When α′-Ag3In [Pm-3m] (+1.8% shear strain between [110] and [001]) is calculated with r2SCAN (remark: without LO-TO splitting), the top optical phonon is 148 cm⁻¹.
When scheelite-type yttrium vanadate is calculated with HSE06+BSE, the binding energy of the lowest direct exciton is 1.048 eV, the energy of the lowest bright exciton is 3.856 eV and the refractive index at 589 nm with excitons is 2.251. Experimentally, YVO4 (tetragonal, I41/amd) has a refractive index of 2.1 (single crystal, average index).
When ordered CdSe0.6Te0.4 [R3m] is calculated with Stillinger-Weber (force field), the lowest optical phonon at the zone centre (negative if imaginary) is 34.07 cm⁻¹.
When Sc2Se2Te [R3m] is calculated with r2SCAN+rVV10, the volume is 25.8 Å³ per atom.